{"formula": "Ca2Pt2Pd2P3", "sg": "I-4m2", "xc": "AM05", "average DOS within approximately ±0.2 eV of the Fermi level [states/eV per atom]": 0.423}